DFT results

formula	case	theory	remark	result
Mn-doped tetragonal (P42/nmc) Hf0.5Zr0.5O2 with Mn on 3.12% of cation sites and compensating vacancies on 1.56% of O sites	zero stress, one Zr16Hf15MnO63 special quasirandom structure (SQS)	r²SCAN+rVV10	not checked against measurements	direction-averaged optical permittivity 4.92
polar orthorhombic ZrO2 with Ge substituting for 6.25% of the cations	(001) thin film under +1% epitaxial strain, equal biaxial, one Zr30Ge2O64 SQS supercell, single-domain, Cartesian 1 along the longest lattice vector of the polar cell, 3 along +P with fluorite as the zero of polarization	r2SCAN meta-GGA	not checked against measurements	piezoelectric tensor component e33 -1.97 C m⁻²; piezoelectric tensor component e31 -2.83 C m⁻²; piezoelectric tensor component e32 -1.98 C m⁻²; piezoelectric tensor component e15 -0.52 C m⁻²; piezoelectric tensor component e24 0.88 C m⁻²